First-principles data

Within r2SCAN, P substituting for Sc at the Σ5 (310)[001] symmetric tilt grain boundary in L12 Al3Sc (most stable site, one solute atom per 1.06 nm²) is found to have a shortest P-Al distance from the solute of 2.40 angstrom, a shortest P-Sc distance from the solute of 2.62 angstrom, a Bader partial charge of the P impurity atom of -2.38 e and a Voronoi atomic volume of segregated P of 16.9 Å^3.